formula; symmetry; case; theory; result
Ag2ZnSiO4; Pc; +1% uniaxial strain along [001], other dimensions held; SG4; "strain-induced change in total energy 0.401 meV per atom; uniaxial stress (tension positive) 1.367 GPa"
cubic ZnKF3; -; +3% biaxial strain in the (001) plane, other dimensions held; DFT-PBEsol; "strain-induced change in total energy 10.87 meV per atom; average in-plane stress (tensile positive) 4.719 GPa"
Si2GeSn; R3m; +1.6% biaxial strain in the (0001) plane; PET-MAD-S 1.6 (machine-learned potential); "strain-induced change in total energy 5.317 meV per atom; average in-plane stress (tensile positive) 2.156 GPa"
Mg2CdZnO4; R3m; +3% uniaxial strain along [0001], other dimensions held; DFT-PBEsol; "strain-induced change in total energy 7.925 meV per atom; uniaxial stress (tension positive) 8.676 GPa"
AuCa2O2Br; R-3m; -4.5% biaxial strain in the (0001) plane, other dimensions held; AM05; "strain-induced change in total energy 40.24 meV per atom; average in-plane stress (tensile positive) -7.810 GPa"
TlAgGeF6; P312; -4.5% biaxial strain in the (0001) plane; DFT-r2SCAN; "strain-induced change in total energy 15.29 meV per atom; average in-plane stress (tensile positive) -2.968 GPa"
Zn2CdHgS3Se; Amm2; +1.5% biaxial strain in the (100) plane; DFT-PBEsol; "strain-induced change in total energy 3.516 meV per atom; average in-plane stress (tensile positive) 1.649 GPa"
Pb3S2Se; C2/c; -1.6% biaxial strain in the (001) plane; HISS+SOC; "strain-induced change in total energy 3.925 meV per atom; average in-plane stress (tensile positive) -1.453 GPa"
SnGe5N8; F-43m; +1.6% biaxial strain in the (001) plane; DFT-PBEsol; "strain-induced change in total energy 5.290 meV per atom; average in-plane stress (tensile positive) 4.931 GPa"
TiSi3C4; Pmm2; +1% biaxial strain in the (001) plane; DFT-PBEsol; "strain-induced change in total energy 2.192 meV per atom; average in-plane stress (tensile positive) 3.167 GPa"
WGe2; I4/mmm; -2% biaxial strain in the (001) plane; SevenNet-l3i5 (machine-learned potential); "strain-induced change in total energy 14.30 meV per atom; average in-plane stress (tensile positive) -7.865 GPa"
CdBeGe2As4; I-4; +1% uniaxial strain along [001]; DFT-PBEsol; "strain-induced change in total energy 0.498 meV per atom; uniaxial stress (tension positive) 0.728 GPa"
In4Sb3Bi; P-43m; +3% biaxial strain in the (001) plane; DFT-PBEsol; "strain-induced change in total energy 9.530 meV per atom; average in-plane stress (tensile positive) 1.446 GPa"
NiAs-type BaO; P63/mmc; +1% biaxial strain in the (10-10) plane; vdW-DF2; "strain-induced change in total energy 1.533 meV per atom; average in-plane stress (tensile positive) 1.213 GPa"
Ge2Sn5Si; Cmm2; -1.5% biaxial strain in the (001) plane; SevenNet-0 (machine-learned potential); "strain-induced change in total energy 3.173 meV per atom; average in-plane stress (tensile positive) -1.048 GPa"
SnSi3; P3m1; -1% uniaxial strain along [0001]; GFN1-xTB (tight binding); "strain-induced change in total energy 0.965 meV per atom; uniaxial stress (tension positive) -1.317 GPa"